Simulation summary

Calculations on double perovskite Ba₂YSbO₆ with r²SCAN yield an ε∞ (r2SCAN) of 3.95.
Calculations on PdPS in Pbcn, #60 with r2SCAN+rVV10 yield a calculated VBM–CBM gap of 1.03 eV. Experimentally, it has a band gap of 1.4 eV (single crystal, 300 to 450 K, thermal gap, twice the activation energy, resistivity vs temperature).
With HSEsol, we obtain for NaCuBe₂As₂ in P-3m1, #164 a magnetization M of 0.00 μB/atom.
With r²SCAN, we obtain for RbK₂AlF₆ in Fm-3m, #225 a calculated VBM–CBM gap of 6.98 eV.